Calculated properties

crystal; symmetry; system; functional; remark; result
a-InZnO (In:Zn = 1:1); -; "Zn atom (bonded to 4 O; 3.02 Å from the defect) at interstitial H (charge -1; as a hydroxyl; nearest metals Zn at 2.5 Å, Zn at 2.6 Å, Zn at 2.7 Å, In at 2.8 Å and Zn at 3.0 Å)"; DFT-r2SCAN; "not checked against measurements; a learned potential made the glass; it may ionize in a larger cell; metals trap two of the electrons, and in HSE06 such forms are almost never as stable as charge +1; includes a lasting rearrangement of the glass; without the cell's charged background, about 0.2 eV higher per unit of positive charge; with the core hole its sign may differ"; "ΔEB(Zn 1s, initial state) with respect to the pristine-film Zn average -0.16 eV; initial-state contribution to the Zn 1s binding energy shift, referenced to the same atom with no defect present -0.33 eV"
polar Pca2₁ phase of ZrO2 with 6.25 cat.% Y and compensating vacancies on 1.56% of O sites; -; (001) film at -2% biaxial strain, one quasi-random Zr30Y2O63 cell, uniform polarization reversal with the polar and spacer layers swapping roles; DFT-PBEsol; not checked against measurements; "barrier height for polarization switching 34.6 meV per formula unit; energy of the polarization-reversed state with respect to the starting state, for a fixed dopant arrangement 22.0 meV per formula unit; ½ΔP on switching, c-axis component 53.5 μC/cm²"
rocksalt MgO with 4 Mg replaced by Be in a supercell of 16 formula units; -; one quasi-random cell, (001) film at +1% biaxial strain, space group P1, pseudocubic axes a ≤ b, single domain at 0 K and fixed strain; DFT-PBEsol; "not checked against measurements; r2SCAN+rVV10 misses the rise in permittivity seen in real (Be,Mg)O films"; "effective out-of-plane k value over ±1 MV/cm 9.83; induced OOP polarization at a bias field of 1 MV/cm 0.78 μC/cm²; out-of-plane energy storage density at 1 MV/cm 0.39 J/cm³"
dissociation of adsorbed HF into adsorbed F and H on the Ni-terminated δ-Ni2Si(100) surface (lattice parameters b < a < c); -; -; rev-vdW-DF2; not checked against measurements; ΔEr (each adsorbed species calculated separately) -0.80 eV
amorphous In-Ga-Zn oxide (In:Ga:Zn = 2:1:2); -; In atom (bonded to 6 O at 2.06 to 2.38 Å), defect-free, quenched sample 1; LAK on r2SCAN geometries; "such values missed their lab check, which had only other elements; a learned potential made the glass"; ¹¹⁵In quadrupolar coupling constant C_Q -277 MHz
substitutional Ga on one Al site 2.3 Å below the Al-terminated θ-CuAl2(001) surface; -; -; r2SCAN+rVV10 on rescaled rev-vdW-DF2 geometries; the same calculation in rev-vdW-DF2 missed its lab check on pure metals; "substitutional impurity formation energy (μ_Ga set by gaseous GaH3 minus 3/2 H2, μ_Al by bulk solid Al) -1.31 eV; seg. energy (ref. like site at depth 4.7 Å, negative favors this site) 0.00 eV"
bare (0001) face of ruthenium; -; "reaction Ru(dmpd)2 → C14H21Ru* + H* (by C-H scission; Ru(dmpd)2 = bis(2,4-dimethylpentadienyl)ruthenium) at a full inhibitor layer of bis(dimethylamino)dimethylsilane (bound by SiMe2(NMe2)2 → SiC6H17N2* + ½ H2; 1.9 per nm²), 1.57 nm² cell, gas at 10 Pa"; transition-state theory on r2SCAN+rVV10; "not checked against measurements; a product has no bond to the surface, and might desorb; assumes that the H is carried off; the inhibitors move aside, over an unknown barrier; with estimated vibrations"; "base-10 logarithm of the per-site net rate in s⁻¹ at 150 °C, assuming no competing reactions -16.5; base-10 logarithm of the per-site net rate in s⁻¹ at 250 °C, assuming no competing reactions -13.9; base-10 logarithm of the per-site net rate in s⁻¹ at 350 °C, assuming no competing reactions -12.1"
hexafluorobutadiene adsorbed on dried amorphous SiO2, with strained, exposed Si and 1.4 free OH per nm²; -; coverage 0.69 per nm², reacted: 1 of its C on 1 O, 1 of its C on 1 Si, inserted into a surface bond, and in the surface 1 Si-O bond opened; r2SCAN+rVV10; "this method missed its lab check; one small patch, and a learned potential made the glass; the surface is metastable, as it has a lower form; other products may be lower"; reaction energy for chemisorption from the gas, with reaction at the surface (negative = exothermic) -2.06 eV
HfO2 in the antipolar Pbca structure, dual-substituted on the cation sublattice with 6.25% La and 3.12% W; -; stress-free, one quasi-random Hf29La2WO64 cell; r2SCAN+rVV10; -; "Bader charge of La (average) 2.15 e; Bader charge of Hf (average) 2.73 e; Bader charge of W (average) 3.14 e; Bader charge of O (average) -1.35 e"
beta-Si3N4; -; phosphorus incorporated on the silicon sublattice, charge -2, spin 1/2, about C1 symmetry, nucleus: N with 2 Si at 1.64 Å, 2.45 Å from the atom with the most spin; r2SCAN on HSE06 geometries; "this charge is never the stable one; in a test radical the isotropic part was over 25% off the all-electron value"; "a_iso(¹⁴N) 40.2 MHz; b(¹⁴N) in A∥ = a + 2b 4.68 MHz"
free-standing (010) slab of monoclinic (P21/c) ZrO2 with 6 cation layers; -; with 2 × (O added as a peroxide) on each face per 27 Å² cell; one-shot HSE06 on r2SCAN+rVV10 orbitals and geometries; "this method missed its lab check; the k-mesh can miss a band edge"; IE from the bulk valence band edge (two-face mean) 8.95 eV
reduced-density amorphous InGaZnO4 (ρ = 4.75 g cm⁻³); -; "H atom (of a hydroxyl; nearest O at 0.992 and 1.73 Å; its O has Zn at 1.90 Å (which has 4 O), In at 2.12 Å (5 O)) at interstitial H (charge -1; as a hydroxyl; nearest metals Zn at 2.5 Å, In at 2.7 Å, In at 2.7 Å, Ga at 2.9 Å and Ga at 3.6 Å)"; HSE06 on r2SCAN geometries; "such values missed their lab check, which had only other elements; a learned potential made the glass; it may ionize in a larger cell; metals trap two of the electrons, and in HSE06 such forms are almost never as stable as charge +1"; "NQCC C_Q for ²H 0.211 MHz; ηQ 0.11"
amorphous oxide with a metal composition of In:Ga:Zn = 1:3:6; -; "Zn atom (bonded to 4 O; 2.68 Å from the defect) at interstitial H (charge -1; as a hydroxyl; nearest metals Zn at 2.4 Å, Zn at 2.7 Å, In at 2.7 Å, In at 2.7 Å and In at 2.8 Å)"; DFT-r2SCAN; "not checked against measurements; a learned potential made the glass; metals trap two of the electrons, and in HSE06 such forms are almost never as stable as charge +1; includes a lasting rearrangement of the glass; without the cell's charged background, about 0.2 eV higher per unit of positive charge; with the core hole its sign may differ"; "ΔEB(Zn 1s, initial state) with respect to the pristine-film Zn average 0.09 eV; initial-state contribution to the Zn 1s binding energy shift, referenced to the same atom with no defect present 0.34 eV"
fluorine substituting for oxygen in amorphous gallium zinc oxide with Ga:Zn = 2:1; -; at an O site originally bonded to Ga at 1.89 Å, Ga at 1.93 Å, Ga at 1.96 Å; DD-PBE0; "a learned potential made the glass; not checked against measurements; one site in one model"; "reaction energy ΔE for V_O (charge 0) + ½F2 → filled site (charge +1) with EF at the conduction band minimum (negative if favourable) -4.30 eV; reaction energy ΔE for V_O (charge +2) + ½F2 → filled site (charge +1) with EF at the conduction band minimum (negative if favourable) -5.02 eV"
polar orthorhombic (Pca21) Hf0.5Zr0.5O2 with Sc on 6.25% of the cation sites and compensating vacancies on 1.56% of the O sites; -; stress-free, one quasi-random Hf15Zr15Sc2O63 cell, uniform polarization reversal with oxygen crossing the cation planes, through Pbcm; DFT (LDA); not checked against measurements; "barrier height for polarization switching 148.0 meV per formula unit; energy of the polarization-reversed state with respect to the starting state, for a fixed dopant arrangement 2.3 meV per formula unit; ½ΔP on switching, c-axis component 66.6 μC/cm²"
freestanding (001)-oriented Hf0.5Zr0.5O2 thin film 6 cation layers thick, cut from the ferroelectric orthorhombic Pca2_1 phase; -; polar axis c, Hf and Zr in alternate planes, at +1.5% biaxial strain, with 1 × (OH⁻ added on the positive face and H⁺ added on the negative face) per 27 Å² cell; one-shot HSE06 on r2SCAN+rVV10 orbitals and geometries; "not checked against measurements; rough, as the bare film leaves this phase"; E_ads per charge pair put on the faces of the bare film by taking up H2O (negative if favourable) -0.763 eV
tetragonal Mo1 Si2; I4/mmm, #139; substrate-free layer, 1.36 nm thick, parallel to the (110) plane, 6 atomic layers, 300 K, current along [1-10]; PBEsol on rescaled r2SCAN geometries; not checked against measurements; "Sharvin conductance per unit width with EF shifted by -0.2 eV 5.20 G₀/nm; Sharvin conductance per unit width with EF shifted by -0.1 eV 4.55 G₀/nm; Sharvin conductance per unit width with EF shifted by +0.1 eV 8.19 G₀/nm; Sharvin conductance per unit width with EF shifted by +0.2 eV 8.99 G₀/nm"
Sc_i in amorphous SiO2; -; charge +3, Fermi level at mid-gap, mean over cells' lowest sites; PBEsol on r2SCAN geometries; "not checked against measurements; a learned potential made the glass"; "heat of solution relative to bulk Sc 1.59 eV; insertion energy relative to an isolated Sc atom -2.94 eV"
monoclinic HfO2; -; lithium incorporated on the hafnium sublattice, charge -2, spin 1/2, about C1 symmetry, nucleus: Hf with 7 O at 2.04 to 2.26 Å, 4.76 Å from the atom with the most spin; r2SCAN on HSE06 geometries; "this charge is never the stable one; the isotropic part lacks core polarization"; "A_iso(¹⁷⁷Hf) 0.85 MHz; ¹⁷⁷Hf anisotropic hyperfine parameter b (A∥ = a + 2b) 0.64 MHz"
gas-phase dissociative ionization e⁻ + BMeBr2 → BMeBr⁺ + Br + 2 e⁻; -; -; ωB97M-V//ωB97X-D3(BJ); not checked against measurements; thermochemical threshold at 0 K 10.88 eV
SiH2N(CH3)2_ad → SiHN(CH3)2_ad + H_ad on the (010) facet of ScSi terminated by both Sc and Si (axis lengths c < a < b); -; -; r2SCAN+rVV10//rev-vdW-DF2; "not checked against measurements; the program warned about an electronic state"; ΔEr (each adsorbed species calculated separately) -0.22 eV
CF2CCl + F⁺ + 2e⁻ channel in the electron ionization of gas-phase C2F3Cl; -; parent molecule: chlorotrifluoroethylene; CCSD(T)//ωB97X-D3(BJ); -; thermochemical threshold at 0 K 22.36 eV
MgSiO3 in non-crystalline form; -; one H2 molecule, at one cell's bottleneck, in a ring of 2 Mg, 2 Si and 4 O atoms, centred 1.8 Å from the nearest atom of the undisturbed glass, closest contact H to Mg 1.86 Å, at the transition state; r2SCAN+rVV10; "a learned potential made the glass; a lower path may be missing"; "sum of the net Bader charges of the molecule's atoms -0.03 e; intramolecular bond length 0.739 Å; maximum displacement magnitude among the glass matrix atoms 0.29 Å; glass strain energy 0.32 eV"
bare Mo(110); -; "reaction Si(OH)(OtBu)3 → C12H27O4Si* + H* (by O-H scission; Si(OH)(OtBu)3 = tris(tert-butoxy)(hydroxy)silane), 1.12 nm² cell"; optB88-vdW//r2SCAN+rVV10; "r2SCAN+rVV10 missed its lab check on barriers; crowded by its periodic images"; apparent activation energy relative to the separated reactants -1.51 eV
a-InZnO (In:Zn = 1:5); -; Zn atom (bonded to 4 O at 1.92 to 2.04 Å), defect-free, quenched sample 1; r2SCAN with semicore states; "such values missed their lab check; a learned potential made the glass"; ⁶⁷Zn quadrupole coupling constant (C_Q) -20.8 MHz
gaseous LuOF; -; name: fluorooxolutetium; ωB97X-D3(BJ); -; "internuclear separation R(Lu–O) 1.798 Å; internuclear separation R(Lu–F) 1.991 Å; F–Lu–O angle 115 °"
diamond cubic Si; Fd-3m; B on Si's site next to interstitial C, charge 0, spin 1/2, about C2v symmetry, nucleus: Si with 4 Si at 2.35 to 2.36 Å, 5.41 Å from the atom with the most spin, mean of 4 alike; DFT-HSE06; the isotropic part lacks core polarization; "A_iso(²⁹Si) -10.8 MHz; anisotropic HF interaction constant b for ²⁹Si (defined by A∥ = a + 2b) -1.01 MHz"
gaseous Ru(MeCp)(NH2); -; name: amido(methylcyclopentadienyl)ruthenium; ωB97M-V//ωB97X-D3(BJ); -; "ruthenium 4d content of the orbital containing the added electron in the relaxed negative ion 48 %; ruthenium 5s content of the orbital containing the added electron in the relaxed negative ion 21 %; carbon 2p content of the orbital containing the added electron in the relaxed negative ion 21 %; contribution from outside the free atoms' occupied shells to the extra electron's orbital in the optimised anion 6 %; RMS orbital radius of the additional electron in the relaxed negative ion 2.0 Å"
a-Ta2O5 (4.7 OH/nm²); -; "HfCl4 adsorbed on a full inhibitor layer of acetylacetone (enol) (bound by Hacac + OH* → C5H7O2* + H2O; 3.1 per nm²), 1.27 nm² cell"; transition-state theory on HSE06-D3(BJ)//r2SCAN+rVV10; "not checked against measurements; one patch of a glass that a learned potential made; the slab has a lower form; with estimated vibrations"; "Arrhenius desorption activation energy of the intact molecule at 250 °C 1.87 eV; log10 k_des (k_des in s⁻¹) for desorption of the intact molecule at 150 °C -4.4; log10 k_des (k_des in s⁻¹) for desorption of the intact molecule at 250 °C -0.1; log10 k_des (k_des in s⁻¹) for desorption of the intact molecule at 350 °C 2.8"
orthorhombic Sn2 Ta1; Fddd, #70; r2SCAN structure, axes a < b < c; DFT-PBEsol; -; "(ρ₀λ)_a, constant mean free path 18.6 ×10⁻¹⁶ Ω m²; product of bulk resistivity and electron mean free path for current along b, with constant mean free path 14.9 ×10⁻¹⁶ Ω m²; c-axis ρ₀λ figure of merit in the constant-mean-free-path approximation 23.0 ×10⁻¹⁶ Ω m²; resistivity-mean free path product ρλ in the constant-λ approximation (from the orientationally averaged conductivity) 18.3 ×10⁻¹⁶ Ω m²"
Hf2Si2O5N2 in non-crystalline form; -; reaction Hf-O + H2O → Hf-OH + H-O of one molecule with one Hf-O bond, mean over 3 typical bonds; r2SCAN on r2SCAN+rVV10 geometries; "barely checked against measurements; a learned potential made the glass; probably about 0.2 eV too low, to judge by coupled cluster on molecules; the search is unsure in glasses with a metal; many such bonds gave no path; at some sites the attacked bond doesn't fully break; a higher saddle may lie on the way; at some sites a higher saddle may lie on the way"; energy of the activated complex relative to the free gas and the bare glass 1.25 eV
adatom of S on the S face on free-standing monolayer WSSe (Janus 2H); -; -; rev-vdW-DF2; not checked against measurements; ΔHf for q = 0 with α-S as the reservoir 1.18 eV